We ran r2SCAN+rVV10 on As substituting for Si at the coincidence interface of Pnma NiSi(010) with two sheets of graphene (one solute atom per 1.13 nm², matched at 4:21 surface cells, rotated by 12.6°, graphene strained by 2.4% and 1%) (remark: not checked against measurements; an idealized interface, with no sites tried inside the graphene) and found that its fracture-surface segregation energy of a substitutional solute relative to bulk NiSi, solute on the NiSi side (negative if bound) is -1.32 eV.